Simulation summary

Q: What does a collision-limit estimate on PBE0-D3(BJ) with Lindemann falloff give for the gas-phase reaction HfCp2Cl2 → HfCpCl2 + Cp (remark: not checked against measurements)?
A: The log10 of the upper limit to the rate constant in s⁻¹ at 300 °C in 100 Pa of N2 is -13.0.

Q: What does PBE0-D3(BJ)/SMD//B3LYP-D4 give for the forward reaction of the aqueous equilibrium Si(OH)2(NH2)(N(SiH3)2) + H2O ⇌ Si(OH)3(NH2) + SiH3(NHSiH3) (non-ionized species at 1 mol·L⁻¹ in pure water, solvent not modeled explicitly) (remark: checked against only a few measurements)?
A: The reaction free energy at 25 °C is -37.6 kJ/mol.

Q: What does rev-vdW-DF2//r2SCAN+rVV10 give for the reaction GeH3* → GeH2* + H* (decomposition of an adsorbed fragment; the group's H moves to a surface Si atom that is three or more bonds from its site, and its Ge atom bonds to a surface Si atom that is two bonds from its site) at the two atoms of one dimer (Si-GeH3 and Si-H) on otherwise bare Si(001)-(2×1) with one P atom immediately beneath the site (2.36 nm² simulation cell) (remark: r2SCAN+rVV10 missed its lab check on barriers; a bare dimer is flat rather than buckled in some state; its electronic state is in doubt)?
A: The barrier height is 0.74 eV and the reverse barrier height Eb,rev is 1.62 eV.

Q: What does RPBE//rev-vdW-DF2 give for Mo(111) with adsorbed SiH2Cl (remark: the same calculation in rev-vdW-DF2 missed its lab check)?
A: The formation energy E_f with respect to gaseous SiH4, HCl and H2 is -2.86 eV.

Task: estimate the scalar-relativistic r2SCAN result for an isolated pair of neutral S and Fe atoms (lowest electronic state found, relative to the separate atoms) (remark: not checked against measurements).
Answer: interaction energy at a separation of 0.2 Å 7956.7 eV, interaction energy at a separation of 0.25 Å 5037.9 eV, interaction energy at a separation of 0.3 Å 3292.2 eV, interaction energy at a separation of 0.35 Å 2235.6 eV, interaction energy at a separation of 0.4 Å 1560.9 eV and interaction energy at a separation of 0.45 Å 1117.6 eV

Q: What does DFT-PBEsol give for W_3 on hydroxylated α-Al2O3(0001) (15.3 bridging OH nm⁻²) (most stable configuration found, no reaction with the surface) (remark: the same calculation in r2SCAN+rVV10 missed its lab check; rests on an intact structure that is metastable against reacting with the surface)?
A: The Eb/n relative to isolated adatoms (positive = attractive) is 3.32 eV, the formation energy per atom relative to the bulk metal is 4.71 eV and the per-atom atomization energy of the supported cluster, to free atoms and the bare surface is 4.44 eV.

Q: What does B2GP-PLYP-D3(BJ)//ωB97X-D3(BJ) give for gaseous Mo(NtBu)⁻ (quartet, anion of: (tert-butylimido)molybdenum) (remark: spin-contaminated)?
A: The spin-state splitting E_sextet − E_quartet (no ZPE) is 0.27 eV.

Task: estimate the r2SCAN-D4//ωB97X-D3(BJ) result for the gas-phase dissociative electron attachment e⁻ + ZnEt(NCO) → Zn(NCO)⁻ + C2H5 (remark: not checked against measurements).
Answer: thermochemical threshold Eth(0 K) 0.69 eV

Q: What does DFT-r2SCAN give for an O atom (neighbours Zn at 2.02 Å (which has 5 O), In at 2.09 Å (4 O), In at 2.32 Å (5 O), In at 2.33 Å (5 O); 2.53 Å from the defect) at an O vacancy (charge +2; the missing O was bonded to 1 In, 1 Ga and 1 Zn; nearest metals Zn at 2.1 Å, Ga at 2.4 Å, In at 2.5 Å, In at 3.0 Å and Zn at 3.0 Å) in a-InGaZnO (In:Ga:Zn = 4:2:3) (remark: not checked against measurements; a learned potential made the glass; without the cell's charged background, about 0.2 eV higher per unit of positive charge; with the core hole its sign may differ)?
A: The O 1s binding energy shift in the initial-state approximation, relative to the O mean in the pristine film is 0.54 eV and the initial-state ΔBE(O 1s) vs. the same atom without the defect is 0.39 eV.

Task: estimate the PBE0-D3(BJ)//ωB97X-D3(BJ) result for the process e⁻ + AlH(NiPr2) → AlH + NiPr2⁻ (dissociative attachment, gas phase) (remark: not checked against measurements).
Answer: thermochemical threshold Eth(0 K) 1.83 eV

Task: estimate the r2SCAN+rVV10 result for KNbO3 in the hexagonal 4H structure (fully optimized at 0 GPa) (remark: not checked against measurements; the 4H hexagonal cell's phonons weren't tested).
Answer: total energy with respect to the perovskite phase 526.3 meV per formula unit

Q: What does LAK on r2SCAN geometries give for a Zn atom (neighbours O at 1.86, 1.96 and 2.02 Å; nearest metal Zn at 2.99 Å; 2.1 Å from the defect) at an O vacancy (charge +1; the missing O was bonded to 1 Ga and 3 Zn; nearest metals Zn at 1.9 Å, Zn at 1.9 Å, Ga at 2.0 Å, Zn at 2.1 Å and Zn at 3.7 Å) in amorphous ternary oxide containing gallium and zinc in a mole ratio of 1 to 1 (remark: a learned potential made the glass; this form is never the stable one in HSE06)?
A: The s-orbital spin population in the atom's PAW sphere is 0.007 electrons, the on-site p spin magnetisation within the PAW radius is 0.015 electrons and the nd↑ − nd↓ in the atom's PAW sphere is 0.012 electrons.

Q: What does PBEsol ΔSCF on r2SCAN+rVV10 geometries give for a C atom (in C7H7O; bonded to 3 C) of reacted benzaldehyde (turned into C7H7O (with H from the slab, on Si)) on dimerized Si(100) (2×1) with a monolayer of H, one on each dimer atom (at a coverage of 0.85/nm²) (remark: its lab check passed, but had no case like this; other products may be lower)?
A: The C 1s core-electron binding energy (CEBE) from the adsorbate-free substrate's vacuum level on a scale anchored to one measured line is 289.42 eV.

Task: estimate the PBEsol ΔSCF on r2SCAN+rVV10 geometries result for a C atom (bonded to H and 2 C) of intact adsorbed pyridine on bare Ru(0001) (coverage 0.99 per nm²) (remark: its lab check passed, but had no case like this).
Answer: C 1s XPS peak position on a Fermi-referenced binding-energy scale calibrated with one measured line 284.64 eV

Task: estimate the PBE0-D3(BJ) on r2SCAN+rVV10 geometries result for the reaction Ti-O + NH3 → Ti-NH2 + H-O of one molecule with one Ti-O bond in TiO2 glass (for one 1.79 Å Ti–O bond selected for low product energy, attacked Ti coordinated by 5 O, leaving O by 2 Ti, Ti–O–Ti angle 138°) (remark: a learned potential made the glass; the attacked bond doesn't fully break).
Answer: calculated gamma-point energy gap of the simulation cell at the TS geometry 4.70 eV and calculated Γ-point band gap of the product supercell 4.95 eV

Task: estimate the B2GP-PLYP-D3(BJ)//ωB97X-D3(BJ) result for the AlBr2 + H⁻ channel of DEA to gaseous AlHBr2 (remark: not checked against measurements).
Answer: thermochemical threshold Eth(0 K) 2.88 eV

Task: estimate the DFT-r2SCAN result for an O atom (bonded to 2 Ga and 2 Zn; 2.79 Å from the defect) at an O vacancy holding one H (charge +1; as H on metal; the missing O was bonded to 2 In, 1 Ga and 1 Zn; nearest metals Ga at 1.6 Å, Zn at 2.0 Å, In at 2.2 Å, In at 2.6 Å and Zn at 3.3 Å) in amorphous InGaZnO4 cooled from the melt at 3 K/ps (remark: not checked against measurements; a learned potential made the glass; without the cell's charged background, about 0.2 eV higher per unit of positive charge; with the core hole its sign may differ).
Answer: O 1s binding energy shift in the initial-state approximation, relative to the O mean in the pristine film 0.57 eV and initial-state ΔBE(O 1s) vs. the same atom without the defect 0.15 eV

Q: What does PW6B95-D3(BJ)//ωB97X-D3(BJ) give for the gas-phase abstraction Pt(MeCp)(CH3)3 + NH2 → Pt(MeCp)(CH2)(CH3)2 + NH3 (remark: the same calculation in ωB97M-V missed its lab check on activation energies)?
A: The enthalpy of activation at 298 K (doublet pathway, from separated reactants) is 10.9 kJ/mol.

Task: estimate the DD-r2SCAN result for a pair made of Al substituting for Ga and F substituting for N in wurtzite GaN (ground-state structure at each charge state q) (remark: not checked against measurements).
Answer: minimum principal component of the elastic dipole tensor, charge state +2, Fermi level at the valence band maximum (positive for expansion) 2.2 eV, middle principal elastic dipole moment at charge +2, Fermi level at VBM (sign convention: positive expands the crystal) 8.7 eV and largest eigenvalue of the defect force-dipole tensor at charge +2, with the Fermi level at the valence band edge (positive when the defect expands the lattice) 9.1 eV

Task: estimate the DFT-HSE06 result for wurtzite AlN containing 25 at.% ytterbium relative to total cations (single-domain, fully relaxed Al36Yb12N48 supercell, one special quasi-random structure) (remark: the same calculation in r2SCAN+rVV10 missed its lab check).
Answer: piezoelectric strain constant d33 12.8 pm/V, piezoelectric strain constant d31 -5.3 pm/V, piezoelectric strain constant d15 -3.5 pm/V and effective d33,f of a film clamped by its substrate, along c 7.80 pm/V

Q: What does ωB97M-V//ωB97X-D3(BJ) give for gaseous Te(SiMe3)⁺ (triplet, cation of: (trimethylsilyl)tellurium) (remark: the singlet is spin-contaminated, so the true gap is probably about twice this)?
A: The S–T gap E_singlet − E_triplet (without ZPVE) is 0.32 eV.

Task: estimate the transition-state theory on r2SCAN+rVV10 result for the reaction [C6H5S]* + RuO4 → [C6H5S]ORuO3* at a full inhibitor layer of benzenethiol (bound by PhSH → C6H5S* + ½ H2; 5.4 per nm²), less one molecule per cell, on clean (111) facet of Cu (at a gas pressure of 10 Pa, in a 1.48 nm² simulation cell) (remark: not checked against measurements; from a constrained structure, not a true saddle; the adsorbed precursor is ionized, so this holds only at about one per cell; the rate leaves out the wait in a deeper state, so may be far too fast; the top may be a constrained point on the way into the layer; with estimated vibrations).
Answer: log10 of the prefactor of the reaction from the adsorbed state in s⁻¹ at 250 °C 12.1 and log10 of the rate constant from the adsorbed state in s⁻¹ at 250 °C 5.5

Task: estimate the transition-state theory on r2SCAN+rVV10 result for the reaction Ru(EtCp)(dmpd) → Ru(EtCp)* + dmpd* (Ru(EtCp)(dmpd) = (2,4-dimethylpentadienyl)(ethylcyclopentadienyl)ruthenium) at a full inhibitor layer of acetic acid (bound by AcOH → C2H3O2* + ½ H2; 5.6 per nm²), less one molecule per cell, on bare TiN(100) slab (at a gas pressure of 10 Pa, in a 1.78 nm² simulation cell) (remark: not checked against measurements; a product has no bond to the surface, and might desorb; from a constrained structure, not a true saddle; with estimated vibrations).
Answer: log10(k_rev/s⁻¹) at 250 °C -3.0

Task: estimate the RPBE on r2SCAN geometries result for a missing W atom in amorphous WSi2 (averaged over sites) (remark: not checked against measurements; a learned potential made the glass; sites were chosen for an easy hop of the host's atom).
Answer: vacancy formation energy relative to bulk W 1.23 eV

Task: estimate the one-shot HSE06 on r2SCAN+rVV10 orbitals and geometries result for an unsupported 12-cation-layer (101) slab cleaved from ferroelectric o-HfO2 (Pca21) (spontaneous polarization along c, positive termination gains 1 F⁻ and negative termination has 1 O swapped for F, both per 36 Å²) (remark: not checked against measurements).
Answer: surface formation energy (mean of both faces, relative to the crystal and free HF and H2O at 0 K) 1.03 J m⁻², energy with respect to the bulk monoclinic (P21/c) phase and isolated HF and H2O molecules at 0 K 266.9 meV per cation, relative energy of the parent bulk polymorph, referenced to bulk monoclinic P21/c 71.9 meV per cation, energy of reaction of HF with the clean slab to give surface charges and H2O, per charge pair (negative if downhill) -4.645 eV and ionisation energy minus that of the adsorbate-free film (taken from the bulk valence band edge, mean of both sides) 0.54 eV

Q: What does DFT-PBEsol give for Au substituting for Al in theta-CuAl2 (remark: not checked against measurements)?
A: The change in defect formation energy at -1.5% volumetric strain under hydrostatic deformation is 7 meV, the change in defect formation energy at +1.5% volumetric strain under hydrostatic deformation is -6 meV, the E_f(ε) − E_f(0) for biaxial strain ε = -2% in the (001) plane is 86 meV, the E_f(ε) − E_f(0) for biaxial strain ε = +2% in the (001) plane is -117 meV, the formation energy relative to the unstrained crystal at -1% strain under [100] uniaxial stress is 14 meV and the formation energy relative to the unstrained crystal at +1% strain under [100] uniaxial stress is -18 meV.

Q: What does DFT-r2SCAN give for an O atom (bonded to 1 Ga and 3 Zn; 3.95 Å from the defect) at interstitial H (charge +1; as a hydroxyl; nearest metals Zn at 2.4 Å, Zn at 2.5 Å, Zn at 2.7 Å, Ga at 2.9 Å and In at 2.9 Å) in amorphous In-Ga-Zn oxide (In:Ga:Zn = 1:3:6) (remark: such values missed their lab check; a learned potential made the glass)?
A: The electric quadrupole coupling constant C_Q of the O-17 nucleus is 3.27 MHz and the EFG tensor asymmetry is 0.47.

Task: estimate the LDA on r2SCAN+rVV10 geometries result for Ce substituting for Hf at the 180° domain wall on (100) in ferroelectric orthorhombic (Pca2_1) Hf0.5Zr0.5O2 (with the tetragonal pattern reversed and the polar layers in register, cations ordered in planes that alternate along c, charge 0, defect at (0, 0, 0) of the non-polar parent's cell, one defect per 51 Å² of wall) (remark: not checked against measurements; the wall slides freely from some places).
Answer: energy of attraction between the defect and the domain wall (negative if they repel) 0.229 eV

Q: What does HSE06-D3(BJ)//r2SCAN+rVV10 with a CCSD(T) cluster correction give for the reaction SiH3* + H* → SiH2* + H2(g) (elimination from an adsorbed fragment; the group's H leaves with the other site's H) at two neighbouring top atoms (C-SiH3 and C-H) on otherwise hydrogen-covered (000-1) face of 4H-SiC (computational cell spanning 0.98 nm^2) (remark: not checked against measurements)?
A: The activation energy Ea is 4.01 eV and the reverse activation energy relative to the adsorbed products is 2.01 eV.

Q: What does detailed balance with unit sticking on RPBE//rev-vdW-DF2 give for Al(CH3O)I2 adsorbed on the (110) facet of Al3Ta with Al as the terminating layer (remark: the same calculation in rev-vdW-DF2 missed its lab check on binding energies)?
A: The log10 k_des (s⁻¹) at 200 °C is -1.4, the log10 k_des (s⁻¹) at 300 °C is 2.0 and the log10 k_des (s⁻¹) at 400 °C is 4.4.

Q: What does r2SCAN with semicore states give for a Ga atom (bonded to 6 O at 1.90 to 2.10 Å) in Ga2O3 in the amorphous phase (non-defective cell, melt-quench realization 3) (remark: such values missed their lab check; a learned potential made the glass)?
A: The NQCC C_Q for Ga-71 is -14.8 MHz.

Q: What does DFT-PBEsol give for polar orthorhombic (Pca21) HfO2 with Sr on 6.25% of the cation sites and compensating vacancies on 3.12% of the O sites, with the dopants filling adjacent cation planes in turn, normal to the polar phase's c axis (stress-free, Hf30Sr2O62 cell) (remark: not checked against measurements)?
A: The calculated energy band gap (counting any defect levels) is 3.85 eV.